formula & space group & system & theory & computed largest energy gap near the Fermi level [eV] & computed electronic gap between occupied and empty levels [eV] \\
\hline
HgZn3Se2Te2 & P3m1 & P substituting for Se (next to 4 Zn), 1 in 8 & r2SCAN+rVV10 & 0.596 & 0.000 \\